Calculated properties

- Mg3AlN3 (space group P4/mmm): DFT-r2SCAN lowest optical phonon at the zone centre (negative if imaginary) 144.4 cm⁻¹
- Li2Ca2SbBi (space group P-6m2): optB88-vdW lowest optical phonon at the zone centre (negative if imaginary) -78.70 cm⁻¹